First-principles data

crystal & symmetry & case & functional & theoretical widest gap near the Fermi level [eV] & theoretical gap between filled and empty levels [eV] \\
\hline
ordered Ga0.5Al0.5N & R-3m, No. 166 & - & HSE06 & 3.446 & 3.446 \\
Ge3TiO8 & C2/m, No. 12 & Ge-site Bi (BiGe) (site 1 of 2), 16.7% Bi doping & PBEsol & 0.357 & 0.000 \\